SOGGA run on sodium cadmium arsenide (NaCd4As3) [R-3m], (11-20) surface, 8.9 Å thick finished: ionisation energy = 4.34 eV
HSE06@PBE run on CdHgS2 [R3m], (11-20) surface, 4.1 Å film finished: ionisation energy = 6.37 eV